Q: What does HSE give for BiInSb2Te6 (space group C2) (Imm2 order with 42% unlike pairs) (remark: doubtful: it includes the strain energy of another functional's geometry)?
A: The E_rel (reference: Imm2 ordering, 67% unlike pairs) is -2.565 meV atom⁻¹.